Calculations on ordered CdS<sub>0.5</sub>Se<sub>0.5</sub> (P-4m2) with GW (G₀W₀@LDA) yield a calculated band gap of 1.44 eV. With DFT-PBEsol, we obtain for YAlO<sub>3</sub> (R-3c) a calculated band gap of 5.04 eV. With LAK, we obtain for Sc<sub>2</sub>Ru<sub>2</sub>GeSi (Pmn2<sub>1</sub>) a calculated band gap of 0.00 eV. With PBE0@PBE, we obtain for CdBiO<sub>2</sub>Cl (Cmcm) a calculated band gap of 3.81 eV. With B3LYP, we obtain for ordered Sn<sub>0.5</sub>Ge<sub>0.5</sub>O<sub>2</sub> (P2/c) (-3.6% (100) biaxial strain) a calculated band gap of 4.22 eV. Calculations on ordered Al<sub>0.5</sub>Ga<sub>0.5</sub>As (F-43m) with PBE0@PBE yield a calculated band gap of 1.98 eV. Calculations on RuPtS4 (Cmmm) (at 6 GPa) with DFT-PBE yield a calculated band gap of 0.00 eV. Calculations on Mg<sub>2</sub>CuGeO<sub>4</sub> (Cm) with DFT (r2SCAN) yield a calculated band gap of 0.00 eV. Calculations on BiOF (Fddd) with DFT (r2SCAN) yield a calculated band gap of 3.44 eV. In the lab, BiOF (P4/nmm) shows a band gap of 3.4 eV. With HSE06@PBE, we obtain for Ga<sub>5</sub>AlP<sub>2</sub>As<sub>4</sub> (R3) (under an applied pressure of 4 GPa) a calculated band gap of 1.82 eV. With DFT-PBEsol, we obtain for In<sub>4</sub>AlAs<sub>3</sub>Sb<sub>2</sub> (Cm) (in the unit cell of In<sub>4</sub>AlP<sub>3</sub>Sb<sub>2</sub>) a calculated band gap of 0.00 eV. With GW (G₀W₀@PBE), we obtain for cubic SrTiO<sub>3</sub> a calculated band gap of 3.19 eV. As measured, SrTiO3 (Pm-3m) has a band gap of 3.2 eV (298 K). Calculations on NaSr2SiI (P4mm) (-2% uniaxial strain along [001]) with DFT-PBEsol yield a calculated band gap of 0.00 eV. With HSE06@PBE, we obtain for AlNbO<sub>4</sub> (P-1) a calculated band gap of 4.71 eV. With DFT (r2SCAN), we obtain for AlCo<sub>3</sub> (P-6m2) (in the unit cell of FeCo<sub>3</sub>) a calculated band gap of 0.00 eV. With GW (G₀W₀@PBE), we obtain for tetragonal perovskite BaTiO<sub>3</sub> (+0.5% uniaxial deformation along [100]) a calculated band gap of 3.28 eV. As measured, unstrained BaTiO3 (P4mm) has a band gap of 3.15 eV.